Calculated properties

The initial uptake of tris(acetylacetonato)ruthenium with no inhibitor on uncovered Co(0001) vs. NH2/NH-terminated amorphous Si3N4 (4.3 and 4.3 per nm² respectively) (precursor at 10 Pa) was studied in transition-state theory on optB88-vdW//r2SCAN+rVV10 (no better than guessing on published processes) (remark: r2SCAN+rVV10 missed its lab check on sticking probabilities; first steps on ideal surfaces, not a film's selectivity; one patch of a glass that a learned potential made; the slab has a lower form; this approach missed its lab check on selectivity; uptake on Co(0001) may be too high), where its orders of magnitude by which uptake on Co(0001) is faster than on Si3N4 at 150 °C equals 10.5, its orders of magnitude by which uptake on Co(0001) is faster than on Si3N4 at 250 °C equals 10.0 and its orders of magnitude by which uptake on Co(0001) is faster than on Si3N4 at 350 °C equals 9.5.